Simulation summary

K2PdC2 [P-3m1], at 300 K
functional: r2SCAN
intragranular κ_lat along the a axis (grain size 100 nm): 1.7 W/(m K)
b-axis κ_ph within one 100 nm crystallite: 1.7 W/(m K)
c-axis lattice thermal conductivity of a single 100 nm grain: 15 W/(m K)

orthorhombic La(CO₃)(OH) [#19], 300 K
functional: r2SCAN
intragranular κ_lat along the a axis (grain size 100 nm): 2.2 W/(m K)
b-axis κ_ph within one 100 nm crystallite: 1.6 W/(m K)

monoclinic Zn₂(BO₃)(OH) [#4], 300 K
functional: r2SCAN
intragranular κ_lat along the a axis (grain size 100 nm): 2.9 W/(m K)
b-axis κ_ph within one 100 nm crystallite: 4.4 W/(m K)

Cu3(CO3)2(OH)2 [P21/c], at 300 K
functional: r2SCAN
intragranular κ_lat along the a axis (grain size 100 nm): 3.0 W/(m K)
b-axis κ_ph within one 100 nm crystallite: 2.9 W/(m K)
c-axis lattice thermal conductivity of a single 100 nm grain: 3.1 W/(m K)

trigonal CsNp(PO₄)₂ [#147], 300 K
functional: r2SCAN
intragranular κ_lat along the a axis (grain size 100 nm): 1.4 W/(m K)
b-axis κ_ph within one 100 nm crystallite: 1.4 W/(m K)

MgUB2O7 [Pbcm], at 600 K
functional: r2SCAN
intragranular κ_lat along the a axis (grain size 100 nm): 2.1 W/(m K)
b-axis κ_ph within one 100 nm crystallite: 1.7 W/(m K)
c-axis lattice thermal conductivity of a single 100 nm grain: 1.4 W/(m K)

Sc2(HPO3)3 [P63/m], at 300 K
functional: r2SCAN
intragranular κ_lat along the a axis (grain size 100 nm): 0.91 W/(m K)
b-axis κ_ph within one 100 nm crystallite: 0.91 W/(m K)
c-axis lattice thermal conductivity of a single 100 nm grain: 3.9 W/(m K)

monoclinic Cs₂UO₂Cl₄ [#12], 300 K
functional: r2SCAN+rVV10
b-axis κ_ph within one 100 nm crystallite: 0.51 W/(m K)
c-axis lattice thermal conductivity of a single 100 nm grain: 0.49 W/(m K)

orthorhombic KH₂PO₄, 300 K
functional: r2SCAN
b-axis κ_ph within one 100 nm crystallite: 2.2 W/(m K)

monoclinic Tb₂Cu(SO₄)₂(OH)₄ [#14], 300 K
functional: r2SCAN
b-axis κ_ph within one 100 nm crystallite: 2.0 W/(m K)
c-axis lattice thermal conductivity of a single 100 nm grain: 2.1 W/(m K)

monoclinic SrCoN₃ [#12], 300 K
functional: r2SCAN
intragranular κ_lat along the a axis (grain size 100 nm): 2.5 W/(m K)
b-axis κ_ph within one 100 nm crystallite: 1.2 W/(m K)
c-axis lattice thermal conductivity of a single 100 nm grain: 1.9 W/(m K)

Dy2Zn(SO4)2(TeO3)2 [P-1], at 300 K
functional: r2SCAN
intragranular κ_lat along the a axis (grain size 100 nm): 2.1 W/(m K)
b-axis κ_ph within one 100 nm crystallite: 1.4 W/(m K)
c-axis lattice thermal conductivity of a single 100 nm grain: 1.4 W/(m K)

rhombohedral Ta₃W(PO₄)₆ [#146], 300 K
functional: r2SCAN+U
intragranular κ_lat along the a axis (grain size 100 nm): 1.5 W/(m K)
b-axis κ_ph within one 100 nm crystallite: 1.5 W/(m K)
c-axis lattice thermal conductivity of a single 100 nm grain: 1.3 W/(m K)

trigonal CsV(SO₄)₂ [#147], 300 K
functional: r2SCAN+U
intragranular κ_lat along the a axis (grain size 100 nm): 2.3 W/(m K)
b-axis κ_ph within one 100 nm crystallite: 2.3 W/(m K)